Simulation summary

- CH2CH2CH2CH2CH2CH2CH2CH ring adsorbed on Rh(211): rev-vdW-DF2 shortest bond from adsorbate C to surface Rh 2.07 Å, longest C-C bond length within the adsorbate 1.55 Å